DFT results

When Gd on Si's site in 4H-SiC (P63mc) (4H polytype, quasi-cubic (k) Si site, charge -1, no free-carrier scattering, 1e20 defects/cm³, 300 K, relaxation-time approximation) is calculated with HSE06 (partly with r2SCAN force constants) + T-matrix and Boltzmann transport (remark: the same calculation in r2SCAN missed its lab check on dopants that give free carriers; the defect's scattering is probably a little low; from a small supercell, whose images affect the defect strongly), the upper cutoff frequency for 50% of the cumulative phonon thermal conductivity is 5.8 THz and the mean free path below which phonons carry 50% of the heat is 88 nm.
When a Ni substitutional on Mg in rock-salt MgO (charge +2, no free-carrier scattering, 1e20 defects/cm³, 300 K, relaxation-time approximation) is calculated with HSE06 (partly with r2SCAN force constants) + T-matrix and Boltzmann transport (remark: the same calculation in r2SCAN missed its lab check on dopants that give free carriers; the defect's scattering is probably a little low), the upper cutoff frequency for 50% of the cumulative phonon thermal conductivity is 5.6 THz and the mean free path below which phonons carry 50% of the heat is 36 nm.
When an interstitial As atom in w-AlN (charge -1, no free-carrier scattering, 1e20 defects/cm³, 300 K, relaxation-time approximation) is calculated with r2SCAN + T-matrix and Boltzmann transport (remark: this method missed its lab check on dopants that give free carriers; the defect's scattering is probably a little low; rough, as an atom is too loosely held to be harmonic), the upper cutoff frequency for 50% of the cumulative phonon thermal conductivity is 7.2 THz and the mean free path below which phonons carry 50% of the heat is 29 nm.
We ran HSE06 (partly with r2SCAN force constants) + T-matrix and Boltzmann transport on Sn at a substitutional site in diamond cubic Si (neutral, 1e20 defects/cm³, 300 K, relaxation-time approximation) (remark: the same calculation in r2SCAN missed its lab check) and found that its upper cutoff frequency for 50% of the cumulative phonon thermal conductivity is 1.7 THz and its mean free path below which phonons carry 50% of the heat is 850 nm.
When Si on Al's site in alpha-Al2O3 (R-3c) (charge -1, no free-carrier scattering, 1e20 defects/cm³, 300 K, relaxation-time approximation) is calculated with r2SCAN + T-matrix and Boltzmann transport (remark: this method missed its lab check on dopants that give free carriers; the defect's scattering is probably a little low), the upper cutoff frequency for 50% of the cumulative phonon thermal conductivity is 3.9 THz and the mean free path below which phonons carry 50% of the heat is 52 nm.
When Ge on As's site in cubic BAs (F-43m) (charge -1, no free-carrier scattering, 1e20 defects/cm³, 300 K, relaxation-time approximation) is calculated with PBEsol (partly with r2SCAN force constants) + T-matrix and Boltzmann transport (remark: the same calculation in r2SCAN missed its lab check on dopants that give free carriers; the change in the bonds probably reaches beyond the atoms calculated), the upper cutoff frequency for 50% of the cumulative phonon thermal conductivity is 5.1 THz and the mean free path below which phonons carry 50% of the heat is 540 nm.
We ran HSE06 (partly with r2SCAN force constants) + T-matrix and Boltzmann transport on a Na substitutional on Ga in zinc-blende GaAs (charge -2, no free-carrier scattering, 1e20 defects/cm³, 300 K, relaxation-time approximation) (remark: the same calculation in r2SCAN missed its lab check on dopants that give free carriers; the defect's scattering is probably a little low) and found that its upper cutoff frequency for 50% of the cumulative phonon thermal conductivity is 2.1 THz and its mean free path below which phonons carry 50% of the heat is 93 nm.
When a Ta substitutional on B in cubic BN (F4̄3m) (neutral, 2 unpaired electrons, 1e20 defects/cm³, 300 K, relaxation-time approximation) is calculated with r2SCAN + T-matrix and Boltzmann transport (remark: this method missed its lab check; leaves out scattering by the defect's spin or reorientation), the upper cutoff frequency for 50% of the cumulative phonon thermal conductivity is 12 THz and the mean free path below which phonons carry 50% of the heat is 80 nm.
When a Zn substitutional on Ga in α-Ga₂O₃ (charge -1, no free-carrier scattering, 1e20 defects/cm³, 300 K, relaxation-time approximation) is calculated with PBEsol (partly with r2SCAN force constants) + T-matrix and Boltzmann transport (remark: the same calculation in r2SCAN missed its lab check on dopants that give free carriers; the defect's scattering is probably a little low), the upper cutoff frequency for 50% of the cumulative phonon thermal conductivity is 2.5 THz and the mean free path below which phonons carry 50% of the heat is 65 nm.
When an interstitial Mg atom in zinc-blende InP (charge +2, no free-carrier scattering, 1e20 defects/cm³, 300 K, relaxation-time approximation) is calculated with r2SCAN + T-matrix and Boltzmann transport (remark: this method missed its lab check on dopants that give free carriers; the defect's scattering is probably a little low), the upper cutoff frequency for 50% of the cumulative phonon thermal conductivity is 1.2 THz and the mean free path below which phonons carry 50% of the heat is 660 nm.
We ran HSE06 (partly with r2SCAN force constants) + T-matrix and Boltzmann transport on Cu at a substitutional site in diamond (C) (charge -1, 2 unpaired electrons, no free-carrier scattering, 1e20 defects/cm³, 300 K, relaxation-time approximation) (remark: the same calculation in r2SCAN missed its lab check on dopants that give free carriers; leaves out scattering by the defect's spin or reorientation; rough, as its spin state depends on the k-points) and found that its upper cutoff frequency for 50% of the cumulative phonon thermal conductivity is 6.7 THz and its mean free path below which phonons carry 50% of the heat is 170 nm.
We ran HSE06 (partly with r2SCAN force constants) + T-matrix and Boltzmann transport on a Mg substitutional on Hf in baddeleyite-type HfO₂ (charge -2, no free-carrier scattering, 1e20 defects/cm³, 300 K, relaxation-time approximation) (remark: the same calculation in r2SCAN missed its lab check on dopants that give free carriers; the defect's scattering is probably a little low; the host's anharmonic force constants fit less well than usual) and found that its upper cutoff frequency for 50% of the cumulative phonon thermal conductivity is 2.2 THz and its mean free path below which phonons carry 50% of the heat is 38 nm.
When V on Ge's site in zinc-blende GeSi (F-43m) (ordered model, charge -1, 2 unpaired electrons, no free-carrier scattering, 1e20 defects/cm³, 300 K, relaxation-time approximation) is calculated with PBEsol (partly with r2SCAN force constants) + T-matrix and Boltzmann transport (remark: the same calculation in r2SCAN missed its lab check on dopants that give free carriers; leaves out scattering by the defect's spin or reorientation; from a small supercell, whose images affect the defect strongly; the real, disordered material conducts heat much less well), the upper cutoff frequency for 50% of the cumulative phonon thermal conductivity is 1.3 THz and the mean free path below which phonons carry 50% of the heat is 640 nm.
We ran HSE06 (partly with r2SCAN force constants) + T-matrix and Boltzmann transport on Ge on P's site in zinc-blende AlP (F-43m) (charge -1, no free-carrier scattering, 1e20 defects/cm³, 300 K, relaxation-time approximation) (remark: the same calculation in r2SCAN missed its lab check on dopants that give free carriers; the defect's scattering is probably a little low) and found that its upper cutoff frequency for 50% of the cumulative phonon thermal conductivity is 2.4 THz and its mean free path below which phonons carry 50% of the heat is 150 nm.
We ran PBEsol (partly with r2SCAN force constants) + T-matrix and Boltzmann transport on interstitial Li in bixbyite In2O3 (Ia-3) (charge +1, no free-carrier scattering, 1e20 defects/cm³, 300 K, relaxation-time approximation) (remark: the same calculation in r2SCAN missed its lab check on dopants that give free carriers; the defect's scattering is probably a little low) and found that its upper cutoff frequency for 50% of the cumulative phonon thermal conductivity is 1.5 THz and its mean free path below which phonons carry 50% of the heat is 130 nm.
When an Au substitutional on Sn in cassiterite (SnO₂) (charge +1, no free-carrier scattering, 1e20 defects/cm³, 300 K, relaxation-time approximation) is calculated with PBEsol (partly with r2SCAN force constants) + T-matrix and Boltzmann transport (remark: the same calculation in r2SCAN missed its lab check on dopants that give free carriers; the defect's scattering is probably a little low), the upper cutoff frequency for 50% of the cumulative phonon thermal conductivity is 2.7 THz and the mean free path below which phonons carry 50% of the heat is 62 nm.